When Sr4Fe3O10 in I4/mmm is calculated with r2SCAN+U, the colour CIELAB (L*) is 52, the colour CIELAB (a*) is 3, the colour CIELAB (b*) is -14 and the colour CIELAB (C*) is 14.

When MgCu2Al in P63/mmc is calculated with DFT-r2SCAN, the colour CIELAB (L*) is 87, the colour CIELAB (a*) is -8, the colour CIELAB (b*) is 8 and the colour CIELAB (C*) is 11.

We ran DFT-r2SCAN on Nb2Pd5Pt5 in C2/m and found that its colour CIELAB (L*) is 84, its colour CIELAB (a*) is 0.00, its colour CIELAB (b*) is -2 and its colour CIELAB (C*) is 2.

When Y2Ni5C3 in P4/mbm is calculated with DFT-r2SCAN, the colour CIELAB (L*) is 73, the colour CIELAB (a*) is 4, the colour CIELAB (b*) is 5 and the colour CIELAB (C*) is 6.